{"compound": "ordered PbS0.25Se0.5Te0.25", "space_group": "R3m, rhombohedral", "method": "r2SCAN", "D_calc [g/cm^3]": 6.112, "mean NN distance [Å]": 2.863, "cell length a [Å]": 4.211, "length of lattice vector c [Å]": 60.85, "average Pb-site bond length (4 nearest neighbors) [Å]": 3.038}